{"formula": "atomic Cl adsorbed on hydroxylated monoclinic ZrO2(001) (bridging OH: 7.5 nm⁻²)", "case": "coverage 0.93 per nm²", "xc": "rev-vdW-DF2//r2SCAN+rVV10", "remark": "not checked against measurements", "Ead (negative values indicate attraction to the surface) [eV]": -1.31, "adsorption energy per half Cl2 molecule consumed, free Cl2 as reference [eV]": 0.10}
{"formula": "hexagonal close-packed ruthenium", "case": "diffusion of the Mn(Ru)-V(Ru) complex, path: the lowest for long-range travel", "xc": "DFT (PBEsol)", "remark": "a rival form or path lies close; this method missed its lab check", "ΔVm (> 0 if the migration barrier rises under compression) [Å3]": 1.3, "dE_m/dε for in-plane biaxial strain, (001) plane (ε > 0 in tension) [meV/%]": -67, "min. dE_m/dε over orientations (uniaxial stress ∥ [100], tensile ε > 0) [meV/%]": -52, "largest (most positive) strain coefficient of the migration energy among orientations, under uniaxial tension along [100] [meV/%]": 16}
{"formula": "aqueous etch step in which H2O breaks the Si-O bond of SiH3-OSiH3 (a cluster representing HSQ)", "case": "3 further explicit waters, in pure water, associative path", "xc": "LC-ωPBE-D3(BJ)/SMD//B3LYP-D4", "remark": "this method missed its lab check", "ΔG of the reactant complex vs. separated reactants (25 °C) [kJ mol⁻¹]": 24.2, "ΔG of the adduct intermediate with respect to the separate reactants at 25 °C [kJ mol⁻¹]": 84.4, "relative free energy of the product complex (PC) at 25 °C, with the sum of the isolated reactants set to zero [kJ mol⁻¹]": 28.7}
{"formula": "amorphous silicon oxycarbide with 9% C and no H (modelled as Si42C10O64)", "case": "one H2 molecule, at one cell's bottleneck, in a ring of 10 Si, 1 C and 9 O atoms, centred 2.33 Å from the nearest atom of the undisturbed glass, closest contact H to O 2.20 Å", "xc": "r2SCAN+rVV10", "remark": "not checked against measurements; the glass is a bond-switching model", "bottleneck energy of the easiest permeation path through the glass, relative to the permeant in vacuum [eV]": 0.13, "energy barrier for diffusion along the easiest path through the glass (highest point minus lowest-energy site) [eV]": 0.26, "change in the permeation barrier due to zero-point motion [eV]": 0.12}